Simulation summary

Formula  Space group  experiment  Method  Remark  Formation energy [eV per atom]
Mo2Al3  Fdd2  -  MS2  doubtful: it includes the strain energy of another functional's geometry  -0.10
Zn₂Hg₂TeS₃  Cm, #8  -  DFT (PBEsol)  -  -0.40
LaTeF  R3̄m, #166  -  AM05  doubtful: it includes the strain energy of another functional's geometry  -2.62
In₂Ni  Fm3̄m, #225  -  HSE06 hybrid DFT  doubtful: it includes the strain energy of another functional's geometry  -0.19
Zn₄Cd₂SeTe₅  P3m1, #156  -  PET-OMAD-S (machine-learned potential)  -  -0.40
Hg₄CdS₅  I4̄, #82  -  PET-OMAD-S (machine-learned potential)  -  -0.28
BiCd₂Ba₄AsSb₂  Pm, #6  -  MS0  doubtful: it includes the strain energy of another functional's geometry  -0.90
Mo₂N  P6₃/mmc, #194  Mo2N (phase not stated): formation enthalpy = -19.5 kcal/mol (298 K)  HSE06 hybrid DFT  -  -0.26
Al₃GaAs₂PSb  Pm, #6  -  LAK  -  -0.46
ZrSiC₂  Pmn2₁, #31  -  optB88-vdW  doubtful: it includes the strain energy of another functional's geometry  -0.23
MoW₂TaP₄  Amm2, #38  -  r2SCAN meta-GGA  -  -0.65
FeSi-type AlPd  -  AlPd (phase not stated): formation enthalpy = -180 kJ/mol  DFT-LDA  -  -0.96
AlRbPH  P6₃mc, #186  -  DFT-LDA  doubtful: it includes the strain energy of another functional's geometry  -0.53
Ba₃SeTe₂  P3̄m1, #164  -  PBEsol+D3(BJ)  doubtful: it includes the strain energy of another functional's geometry  -1.83
Hf₂MgC  P6₃/mmc, #194  -  HSE06 hybrid DFT  doubtful: it includes the strain energy of another functional's geometry  -0.55
InGa5P6  P3m1  -  DFT (PBEsol)  doubtful: two programs disagree under PBEsol  -0.35